Calculated properties

DyGa3Ge3 [R3], temperature: 300 / scattering in proportion to the density of states in r²SCAN / Seebeck coefficient without doping at 300 K, with scattering in proportion to the density of states: 68 μV/K